Calculations on GeO (Cmce) with rev-vdW-DF2 yield a calculated Eg of 1.81 eV.
Calculations on SnCo2Cr (#225) (on the lattice of CrRh2Sn) with HSE06 hybrid DFT yield a calculated Eg of 0.00 eV.
Calculations on ZnPb5Se6 (#12) with evGW0@PBEsol yield a calculated Eg of 0.83 eV.
With HSE06 hybrid DFT, we obtain for MnS (#136) (at 7.5 GPa) a calculated Eg of 2.02 eV.
With DFT (PBEsol), we obtain for ScPrOS2 (#129) a calculated Eg of 0.00 eV.
With HSE06 hybrid DFT, we obtain for InGaCdO4 (R3m) a calculated Eg of 2.26 eV.
With DFT (PBEsol), we obtain for NiCo2Mn (#123) a calculated Eg of 0.00 eV.
With DFT-LDA, we obtain for Cu3O2 (#166) a calculated Eg of 0.00 eV.
With HSE06 hybrid DFT, we obtain for cubic AlPt3 a calculated Eg of 0.00 eV.
Calculations on C6H4F8N2O6 (#2) with PBE0 yield a calculated Eg of 7.12 eV.
Calculations on MnCa2I6 (#148) with r²SCAN+rVV10 yield a calculated Eg of 2.95 eV.
Calculations on AlNi5Se2 (#139) (+2.25% biaxial strain in the (001) plane) with HSE06+D3(BJ) yield a calculated Eg of 0.00 eV.
With HSEsol, we obtain for Pt3Fe4Mn (#25) (remark: not the ground state) a calculated Eg of 0.00 eV.
Calculations on NbTaPb4Li6N8 (#5) (on the lattice of Li6Ba4TaNbN8) with LC-ωPBE yield a calculated Eg of 6.23 eV.
Calculations on 4H-ZnS (P63mc) (-0.5% biaxial strain in the (11-20) plane) with evGW@r²SCAN yield a calculated Eg of 4.01 eV. In the lab, unstrained ZnS (4H, P63mc) shows a band gap of 3.85 eV.
With HSE06 hybrid DFT, we obtain for NiAgCu6 (Pmm2) a calculated Eg of 0.00 eV.